Computed values

GdCoPb5 in P4/mmm, +2% biaxial strain in the (001) plane
functional: GGA-PBEsol
mean atomic volume: 26.0 Å³ per atom

GaAlSe2 in No. 140, +0.5% (001) biaxial strain
functional: r²SCAN
mean atomic volume: 24.0 Å³ per atom

CuHg2GaSe3S in No. 9
functional: GGA-PBEsol
mean atomic volume: 24.2 Å³ per atom

LaMo2SiGeC in No. 99
functional: vdW-DF2
mean atomic volume: 18.0 Å³ per atom